Simulation summary

NiMnPI in P3m1 by PBEsol -> DOS within ~0.2 eV of EF 0.534 states/eV per atom, mean Fermi velocity ⟨vF⟩ 3.017 10⁵ m/s, spin polarisation of the electronic states near the Fermi level 53.16 %, max. atomic spin moment ms 3.275 μ_B